Simulation summary

Sn4Nb2Sb [P4/mbm, No. 127] was studied in r2SCAN meta-GGA, where its net magnetic moment equals 0.00 μB per atom.
Within GGA-PBEsol, MgPdAs [F-43m] is found to have a net magnetic moment of 0.00 μB per atom.
Within r2SCAN meta-GGA, ScLaF6 [R-3m, No. 166] is found to have a net magnetic moment of 0.00 μB per atom.
Within GGA-PBEsol, YB3O6 [C2, No. 5] is found to have a net magnetic moment of 0.00 μB per atom.
Within r2SCAN+rVV10, In2Cd3Te5Cl2 [Pmma, No. 51] is found to have a net magnetic moment of 0.00 μB per atom.
Within GGA-PBEsol, RuPtBe2 [Fm-3m] is found to have a net magnetic moment of 0.00 μB per atom.
Sc3YGe4 [Pmm2, No. 25] was studied in r2SCAN meta-GGA, where its net magnetic moment equals 0.00 μB per atom.
Within r2SCAN meta-GGA, CrBiO3 [R3c, No. 161] is found to have a net magnetic moment of 0.00 μB per atom. In experiments on CrBiO3 (C2/c), the saturation moment per atom is 0.01 μB (in a saturating field, approximate weak net moment of antiferromagnet, below 120 K).